DFT-PBEsol run on Ti3Nb4N7 (R-3m), at 1.5 GPa finished: DOS near EF (about ±0.4 eV) = 0.439 states/eV per atom
DFT-PBEsol run on Ag2Pb3 (P63/mmc) finished: bulk modulus B0 = 58 GPa
DFT-r2SCAN run on Ba2TlNbO6 (C2/m) finished: energy relative to the I4/m phase = 0.080 meV/atom
DFT-HSE06 run on AgAlSiTe4 (I-4), +2.4% uniaxial strain along [001], other dimensions held finished: conduction-band effective mass = 0.51 m_e